InGa6As7 (space group No. 160) / DFT (r2SCAN) / unit cell dimension a: 4.052 Å / c-axis lattice parameter: 69.57 Å
Ga4NP2As (space group Pm), neutral P vacancy (site 1 of 2), 32-atom cell, from the pure elements / SCAN+rVV10 (remark: doubtful: it includes the strain energy of another functional's geometry) / ΔEf: 2.91 eV
NiCu3, (001)-cut slab, thickness ≈ 13 Å, indexed as {10-10} in the underlying hexagonal cell, Fe substituted for the outermost Cu / hybrid DFT (HSE06) / calculated electronic band gap: 0.00 eV
CaRh4P3 (space group P4/mmm), neutral P vacancy (8-fold site), 32-atom cell, from the pure elements / DFT (r2SCAN) / ΔEf: 3.24 eV
LiYbCu2P2 (space group No. 164), (10-10) surface plane, 13.6 Å thick film / hybrid DFT (HSE06) / calculated electronic band gap: 0.00 eV
Zr2NbIn (space group No. 123), (110) surface plane, 5.0 Å thick film / r2SCAN+D3(BJ) / WF: 4.16 eV
Ag2SiSe3 (space group No. 36), (100) surface plane, 18.0 Å thick film / DFT (PBEsol) / VBM depth below vacuum: 5.29 eV
BeCN2 (space group No. 122), (110) surface plane, 8.1 Å thick film / DFT (LDA) / conduction band minimum below the vacuum level: 2.18 eV